First-principles data

formula & space group & case & functional & remark & result \\
\hline
SrCaCd₂Sn₂ & P3m1 & keeping the SrCaZn₂Sn₂ lattice & hybrid DFT (HSE06) & doubtful: it relaxed to a cell whose proportions differ from the given one's by over 8% & mean density of states in a window of roughly ±0.2 eV centred on EF 0.218 states/eV per atom \\
NiAs-type RhBi & - & - & hybrid DFT (HSE06) & - & mean density of states in a window of roughly ±0.2 eV centred on EF 0.417 states/eV per atom; ⟨vF⟩ 9.052 10⁵ m/s \\
SrAg2Sn2 & I4/mmm & - & rev-vdW-DF2 & - & mean density of states in a window of roughly ±0.2 eV centred on EF 0.347 states/eV per atom \\
SrLaCuGa & F-43m & on the lattice of CaLaCuGa & rVV10 & - & mean density of states in a window of roughly ±0.2 eV centred on EF 0.679 states/eV per atom; ⟨vF⟩ 4.562 10⁵ m/s \\
Sc₂Si & Cmcm & - & DFT (PBEsol) & - & mean density of states in a window of roughly ±0.2 eV centred on EF 0.686 states/eV per atom; Drude ħω_p (rms average over x, y and z) 1.797 eV; direction-averaged ρλ 40.03 10⁻¹⁶ Ω m² \\
Ag₃Sn₄ & R-3m & - & mTASK & - & mean density of states in a window of roughly ±0.2 eV centred on EF 0.379 states/eV per atom \\
ZrTi₂S₅Se & P3m1 & - & DFT-LDA & - & mean density of states in a window of roughly ±0.2 eV centred on EF 0.187 states/eV per atom \\
ZrAgSn & I4mm & - & DFT (r2SCAN) & - & mean density of states in a window of roughly ±0.2 eV centred on EF 0.586 states/eV per atom; ⟨vF⟩ 4.829 10⁵ m/s; Drude ħω_p (rms average over x, y and z) 4.679 eV; in-plane Drude plasma frequency 5.151 eV; ħω_p,c 3.554 eV; direction-averaged ρλ 12.82 10⁻¹⁶ Ω m² \\
ScPd₂Cu & I4/mmm & - & vdW-DF3-opt2 & - & mean density of states in a window of roughly ±0.2 eV centred on EF 0.316 states/eV per atom; ⟨vF⟩ 6.476 10⁵ m/s \\
Al₂In₂N₂PAs & Pmm2 & (100)-plane biaxial strain: -1% & DFT-LDA & - & mean density of states in a window of roughly ±0.2 eV centred on EF 0.191 states/eV per atom \\
AlPt2Zn2Ga2 & R-3m & on the lattice of MgPt2Zn2Ga2 & TM & - & mean density of states in a window of roughly ±0.2 eV centred on EF 0.329 states/eV per atom \\
NbMoN & P4/nmm & +2% biaxial strain parallel to (001), zero out-of-plane strain & hybrid DFT (HSE06) & - & mean density of states in a window of roughly ±0.2 eV centred on EF 0.281 states/eV per atom; strain energy per atom 23.14 meV atom⁻¹; mean in-plane stress (negative in compression) 14.60 GPa \\